First-principles data

We ran ωB97X-D3(BJ) on gaseous LaCp2Br⁻ (doublet, anion of: bromobis(cyclopentadienyl)lanthanum) and found that its minimum center–ligand bond length r(La–C) is 2.780 Å, its longest center-to-ligand La–C distance is 2.844 Å, its La–Br separation is 2.873 Å, its smallest Br–La–Cp(centroid) angle is 110 °, its largest Br–La–Cp(centroid) angle is 112 ° and its centroid–La–centroid angle of the Cp rings is 126 °.